Simulation summary

Task: estimate the r²SCANh result for Sr4Sn3VO12 (No. 4).
Answer: heat of formation -2.6 eV per atom

Task: estimate the r2SCAN meta-GGA result for Ti2NbAu (No. 225).
Answer: average volume per atom 17 Å3/atom

Task: estimate the HSE06 hybrid DFT result for Li5AuI6 (No. 156).
Answer: calculated Eg^dir 2.39 eV

Q: What does r2SCAN meta-GGA give for Cs2AgTcBr6 (No. 225)?
A: The crystal density is 4.99 g/cm³ and the cohesive energy is 2.97 eV per atom.